First-principles data

When a 3-atom Rh cluster on α-cristobalite SiO2(101) with 4.9 single silanols per nm² (lowest flat-lying form) is calculated with r2SCAN+rVV10 (remark: may include a change of the surface itself; the flat form isn't level), the shortest Rh-Rh distance within the cluster is 2.34 Å, the shortest distance to a surface H atom is 2.26 Å, the net Bader charge on the cluster is 0.10 e, the net Hirshfeld spin moment on the cluster is 3.0 μB and the adhesion energy against the free cluster frozen in this shape (positive if bound) is 1.59 eV.
We ran r2SCAN+rVV10 on a 2-atom rhodium cluster supported on fluorinated α-Al2O3(0001) at a bridging fluorine coverage of 15.3 nm⁻² (most favorable lying-down configuration) (remark: the flat form isn't level) and found that its shortest Rh-Rh distance within the cluster is 2.21 Å, its shortest distance to a surface F atom is 2.74 Å, its net Bader charge on the cluster is 0.06 e, its net Hirshfeld spin moment on the cluster is 4.0 μB and its adhesion energy against the free cluster frozen in this shape (positive if bound) is 0.31 eV.
We ran r2SCAN+rVV10 on Rh_6 on single-layer MoTe2 (most favorable lying-down configuration) (remark: the flat form isn't level) and found that its shortest Rh-Rh distance within the cluster is 2.50 Å, its shortest distance to a surface Te atom is 2.44 Å, its net Bader charge on the cluster is -1.10 e, its net Hirshfeld spin moment on the cluster is 3.3 μB and its adhesion energy against the free cluster frozen in this shape (positive if bound) is 9.80 eV.
When a 4-atom rhodium nucleus on the clean TiN(100) surface (most favorable lying-down configuration) is calculated with r2SCAN+rVV10, the shortest Rh-Rh distance within the cluster is 2.62 Å, the shortest distance to a surface N atom is 1.92 Å, the net Bader charge on the cluster is -1.40 e, the net Hirshfeld spin moment on the cluster is 0.4 μB and the adhesion energy against the free cluster frozen in this shape (positive if bound) is 12.26 eV.
When a 3-atom Rh cluster on θ-TaN(0001) terminated by one monolayer of NH in the next N positions (lowest-energy non-flat-lying structure) is calculated with DFT-PBEsol (remark: an idealized termination), the shortest Rh-Rh distance within the cluster is 2.33 Å, the shortest distance to a surface N atom is 2.00 Å, the net Bader charge on the cluster is 0.23 e, the net Hirshfeld spin moment on the cluster is 1.2 μB and the adhesion energy against the free cluster frozen in this shape (positive if bound) is 2.64 eV.
When Rh_3 cluster on the clean W-terminated WC(0001) surface (most favorable lying-down configuration) is calculated with r2SCAN+rVV10, the shortest Rh-Rh distance within the cluster is 2.81 Å, the shortest distance to a surface W atom is 2.45 Å, the net Bader charge on the cluster is -1.84 e, the net Hirshfeld spin moment on the cluster is 0.0 μB and the adhesion energy against the free cluster frozen in this shape (positive if bound) is 15.26 eV.
We ran r2SCAN+rVV10 on a 3-atom Rh cluster on Mo(110) (lowest flat-lying form) and found that its shortest Rh-Rh distance within the cluster is 2.78 Å, its shortest distance to a surface Mo atom is 2.41 Å, its net Bader charge on the cluster is -1.81 e, its net Hirshfeld spin moment on the cluster is 0.0 μB and its adhesion energy against the free cluster frozen in this shape (positive if bound) is 15.21 eV.
We ran r2SCAN+rVV10 on a cluster of 5 Rh atoms on the bare (010) surface of α-MoO3 (lowest-energy non-flat-lying structure) (remark: an atom lies within the surface) and found that its shortest Rh-Rh distance within the cluster is 2.56 Å, its shortest distance to a surface O atom is 1.95 Å, its net Bader charge on the cluster is 2.40 e, its net Hirshfeld spin moment on the cluster is 0.1 μB and its adhesion energy against the free cluster frozen in this shape (positive if bound) is 9.57 eV.
When Rh ad-cluster of 6 atoms on W(110) (lowest-energy non-flat-lying structure) is calculated with r2SCAN+rVV10, the shortest Rh-Rh distance within the cluster is 2.51 Å, the shortest distance to a surface W atom is 2.41 Å, the net Bader charge on the cluster is -2.72 e, the net Hirshfeld spin moment on the cluster is 0.0 μB and the adhesion energy against the free cluster frozen in this shape (positive if bound) is 22.19 eV.
We ran r2SCAN+rVV10 on a 3-atom rhodium nucleus on the clean TiC(100) surface (lowest-energy non-flat-lying structure) and found that its shortest Rh-Rh distance within the cluster is 2.44 Å, its shortest distance to a surface C atom is 1.99 Å, its net Bader charge on the cluster is -0.16 e, its net Hirshfeld spin moment on the cluster is 2.2 μB and its adhesion energy against the free cluster frozen in this shape (positive if bound) is 7.33 eV.
We ran r2SCAN+rVV10 on Rh ad-cluster of 2 atoms on Pt(111) (most favorable lying-down configuration) and found that its shortest Rh-Rh distance within the cluster is 2.42 Å, its shortest distance to a surface Pt atom is 2.51 Å, its net Bader charge on the cluster is 0.42 e, its net Hirshfeld spin moment on the cluster is 2.6 μB and its adhesion energy against the free cluster frozen in this shape (positive if bound) is 6.77 eV.
When a 5-atom Rh cluster on bare AlN(10-10) (lowest flat-lying form) is calculated with r2SCAN+rVV10, the shortest Rh-Rh distance within the cluster is 2.45 Å, the shortest distance to a surface N atom is 1.98 Å, the net Bader charge on the cluster is -1.29 e, the net Hirshfeld spin moment on the cluster is 4.5 μB and the adhesion energy against the free cluster frozen in this shape (positive if bound) is 11.69 eV.
We ran r2SCAN+rVV10 on a 6-atom Rh cluster on bare TaC(100) (lowest heaped or upright form) and found that its shortest Rh-Rh distance within the cluster is 2.54 Å, its shortest distance to a surface C atom is 1.92 Å, its net Bader charge on the cluster is -1.73 e, its net Hirshfeld spin moment on the cluster is 0.0 μB and its adhesion energy against the free cluster frozen in this shape (positive if bound) is 18.09 eV.
When a 6-atom rhodium nucleus on the clean GaN(10-10) surface (lowest-energy non-flat-lying structure) is calculated with r2SCAN+rVV10, the shortest Rh-Rh distance within the cluster is 2.35 Å, the shortest distance to a surface N atom is 1.96 Å, the net Bader charge on the cluster is 0.11 e, the net Hirshfeld spin moment on the cluster is 3.9 μB and the adhesion energy against the free cluster frozen in this shape (positive if bound) is 10.76 eV.
When Rh_6 cluster on β-Si3N4(10-10) with 4.5 NH2 and 4.5 NH groups per nm² (lowest-energy non-flat-lying structure) is calculated with r2SCAN+rVV10 (remark: an atom lies within the surface), the shortest Rh-Rh distance within the cluster is 2.38 Å, the shortest distance to a surface N atom is 2.11 Å, the net Bader charge on the cluster is -0.34 e, the net Hirshfeld spin moment on the cluster is 0.0 μB and the adhesion energy against the free cluster frozen in this shape (positive if bound) is 5.30 eV.
When Rh_6 supported on single-layer h-BN (lowest-energy non-flat-lying structure) is calculated with r2SCAN+rVV10, the shortest Rh-Rh distance within the cluster is 2.31 Å, the shortest distance to a surface N atom is 2.33 Å, the net Bader charge on the cluster is 0.16 e, the net Hirshfeld spin moment on the cluster is 5.8 μB and the adhesion energy against the free cluster frozen in this shape (positive if bound) is 2.63 eV.
When a 2-atom Rh cluster on bare monoclinic HfO2(-111) (lowest flat-lying form) is calculated with r2SCAN+rVV10, the shortest Rh-Rh distance within the cluster is 2.59 Å, the shortest distance to a surface O atom is 1.98 Å, the net Bader charge on the cluster is 0.00 e, the net Hirshfeld spin moment on the cluster is 0.0 μB and the adhesion energy against the free cluster frozen in this shape (positive if bound) is 4.66 eV.
We ran r2SCAN+rVV10 on Rh ad-cluster of 4 atoms on Ru(0001) (lowest-energy non-flat-lying structure) and found that its shortest Rh-Rh distance within the cluster is 2.46 Å, its shortest distance to a surface Ru atom is 2.50 Å, its net Bader charge on the cluster is -0.37 e, its net Hirshfeld spin moment on the cluster is 0.0 μB and its adhesion energy against the free cluster frozen in this shape (positive if bound) is 10.45 eV.
We ran r2SCAN+rVV10 on a 6-atom Rh cluster on Ta(110) (lowest heaped or upright form) and found that its shortest Rh-Rh distance within the cluster is 2.53 Å, its shortest distance to a surface Ta atom is 2.45 Å, its net Bader charge on the cluster is -3.98 e, its net Hirshfeld spin moment on the cluster is 0.0 μB and its adhesion energy against the free cluster frozen in this shape (positive if bound) is 23.98 eV.
We ran r2SCAN+rVV10 on Rh ad-cluster of 5 atoms on Cu(100) (most favorable lying-down configuration) (remark: the program warned about an electronic state) and found that its shortest Rh-Rh distance within the cluster is 2.47 Å, its shortest distance to a surface Cu atom is 2.49 Å, its net Bader charge on the cluster is -0.82 e, its net Hirshfeld spin moment on the cluster is 4.3 μB and its adhesion energy against the free cluster frozen in this shape (positive if bound) is 13.31 eV.
We ran r2SCAN+rVV10 on Rh6 on S-deficient monolayer MoS2 (freestanding, one S vacancy per 16 top S sites) (lowest-energy non-flat-lying structure) (remark: the program warned about an electronic state) and found that its shortest Rh-Rh distance within the cluster is 2.43 Å, its shortest distance to a surface S atom is 2.29 Å, its net Bader charge on the cluster is 0.46 e, its net Hirshfeld spin moment on the cluster is 5.9 μB and its adhesion energy against the free cluster frozen in this shape (positive if bound) is 8.06 eV.
When a 5-atom Rh cluster on monolayer 1T-PtSe2 (lowest heaped or upright form) is calculated with r2SCAN+rVV10, the shortest Rh-Rh distance within the cluster is 2.47 Å, the shortest distance to a surface Se atom is 2.30 Å, the net Bader charge on the cluster is 0.31 e, the net Hirshfeld spin moment on the cluster is 2.3 μB and the adhesion energy against the free cluster frozen in this shape (positive if bound) is 7.04 eV.
We ran r2SCAN+rVV10 on a 5-atom rhodium nucleus on the clean NiAl(110) surface (most favorable lying-down configuration) and found that its shortest Rh-Rh distance within the cluster is 2.55 Å, its shortest distance to a surface Al atom is 2.33 Å, its net Bader charge on the cluster is -3.71 e, its net Hirshfeld spin moment on the cluster is 3.1 μB and its adhesion energy against the free cluster frozen in this shape (positive if bound) is 14.42 eV.
We ran r2SCAN+rVV10 on a 3-atom Rh cluster on bare wurtzite ZnO(10-10) (lowest heaped or upright form) and found that its shortest Rh-Rh distance within the cluster is 2.34 Å, its shortest distance to a surface O atom is 2.07 Å, its net Bader charge on the cluster is 0.19 e, its net Hirshfeld spin moment on the cluster is 3.0 μB and its adhesion energy against the free cluster frozen in this shape (positive if bound) is 3.77 eV.
When the Rh_6 cluster supported on bare rutile TiO2(110) (lowest-energy non-flat-lying structure) is calculated with r2SCAN+rVV10 (remark: depends on the slab's thickness), the shortest Rh-Rh distance within the cluster is 2.32 Å, the shortest distance to a surface O atom is 2.09 Å, the net Bader charge on the cluster is 0.80 e, the net Hirshfeld spin moment on the cluster is 4.0 μB and the adhesion energy against the free cluster frozen in this shape (positive if bound) is 6.63 eV.
We ran r2SCAN+rVV10 on Rh_6 cluster on graphene (lowest-energy non-flat-lying structure) and found that its shortest Rh-Rh distance within the cluster is 2.45 Å, its shortest distance to a surface C atom is 2.25 Å, its net Bader charge on the cluster is 0.50 e, its net Hirshfeld spin moment on the cluster is 7.7 μB and its adhesion energy against the free cluster frozen in this shape (positive if bound) is 2.59 eV.
When a 4-atom rhodium nucleus on the clean RuAl(110) surface (lowest-energy non-flat-lying structure) is calculated with DFT-PBEsol, the shortest Rh-Rh distance within the cluster is 2.44 Å, the shortest distance to a surface Ru atom is 2.37 Å, the net Bader charge on the cluster is -1.49 e, the net Hirshfeld spin moment on the cluster is 0.0 μB and the adhesion energy against the free cluster frozen in this shape (positive if bound) is 10.84 eV.
When adsorbed Rh cluster of size n = 6 on Rh(111) (most favorable lying-down configuration) is calculated with DFT-PBEsol (remark: its magnetic state differs between methods), the shortest Rh-Rh distance within the cluster is 2.54 Å, the shortest distance to a surface Rh atom is 2.53 Å, the net Bader charge on the cluster is -0.09 e, the net Hirshfeld spin moment on the cluster is 0.0 μB and the adhesion energy against the free cluster frozen in this shape (positive if bound) is 16.60 eV.
We ran r2SCAN+rVV10 on a 3-atom Rh cluster on bare Si0.5Ge0.5(100), with buckled dimers (p(2×2)) (most stable isomer identified, with any surface reaction) (remark: may include a change of the surface itself; an atom lies within the surface; it reacts with the surface, and a lower structure may well be missing) and found that its shortest Rh-Rh distance within the cluster is 3.04 Å, its shortest distance to a surface Si atom is 2.27 Å, its net Bader charge on the cluster is -2.90 e, its net Hirshfeld spin moment on the cluster is 0.0 μB and its adhesion energy against the free cluster frozen in this shape (positive if bound) is 15.15 eV.